Task: estimate the r²SCAN result for KAu$_{2}$H$_{7}$ in C2.
Answer: volume 16 Å³ per atom